Q: What does SevenNet-l3i5+D3(BJ) (machine-learned potential) give for the (11-20) surface of Sr2NF (space group R-3m) (7.6 Å film)?
A: The surface energy is 1.07 J/m².

Q: What does DFT (PBEsol) give for a PbZnPF(100) slab (space group P4/nmm) (5.9 Å film)?
A: The surface energy is 0.59 J/m².

Q: What does WC give for the (110) surface of rock-salt BaS (space group Fm-3m) (13.3 Å film)?
A: The ionization potential is 3.80 eV.
Experimentally, BaS (cubic, Fm-3m) has an ionisation energy of 4.9 eV (298 K, photoelectric threshold).

Q: What does DFT (PBEsol) give for a 2H-GaSb(11-20) slab (12.9 Å film)?
A: The mean distance to the nearest neighbour is 2.629 Å, the distance between the film's outermost nuclei is 11.25 Å and the shortest distance between two atoms is 2.605 Å.

Task: estimate the DFT (PBE) result for a Sr2HfSnO6(100) slab (space group I4/m) (11.5 Å film).
Answer: surface energy 1.12 J/m²

Q: What does RPBE give for a Ni(110) slab (18.4 Å film) (remark: doubtful: it includes the strain energy of another functional's geometry)?
A: The surface energy is 2.49 J/m².
Measurements on Ni (Fm-3m) find a mean surface energy of 1.94 J/m² (at melting point, in vacuum, zero creep).

Q: What does DFT (PBE) give for an α-LiAlO2(11-20) slab (8.5 Å film)?
A: The electron affinity is 2.35 eV.

Q: What does vdW-DF-C09 give for a S dopant on a C site (site 1 of 2) in ε-Fe2N-type W2C (1 in 9) (remark: doubtful: it includes the strain energy of another functional's geometry)?
A: The substitution energy is 1.99 eV.

Q: What does DFT-LDA give for an YMnAl(100) slab (space group P4/nmm) (10.5 Å film)?
A: The work function is 3.41 eV.

Q: What does DFT (PBE) give for Sn3Pb3Ge6Si8 (space group Pm)?
A: The density is 5.088 g/cm³, the mean distance to the nearest neighbour is 2.522 Å, the lattice constant a is 7.303 Å, the lattice constant b is 4.246 Å, the lattice constant c is 17.41 Å and the β of the conventional cell is 97.87 °.

Q: What does DFT (PBEsol) give for a (11-20)-oriented slab of AlBN2 (about 7 Å thick (on the ordered crystal's own axes))?
A: The lattice constant a is 4.675 Å, the lattice constant b is 4.942 Å, the mean distance to the nearest neighbour is 1.592 Å and the height between the outermost atoms is 5.984 Å.

Task: estimate the HSE06@PBE result for a two-dimensional crystal of BiSbTe3 (space group P2/m) (2 layers).
Answer: calculated band gap 0.70 eV

Task: estimate the DFT (PBEsol) result for a sheet of In5GaSe6.
Answer: mean in-plane Young's modulus of the sheet 52.73 N/m

Task: estimate the DFT (PBE) result for a CaGa2Sb2(11-20) slab (space group R-3m) (8.7 Å film).
Answer: surface energy 0.55 J/m²

Task: estimate the DFT (PBE) result for a FeCo2Pt3(010) slab (space group C2/m) (7.6 Å film).
Answer: net magnetic moment 1.35 μB per atom

Task: estimate the DFT (PBE) result for a zincblende SiGe(110) slab (space group F-43m) (9.8 Å film, hydrogen-capped).
Answer: electron affinity 3.44 eV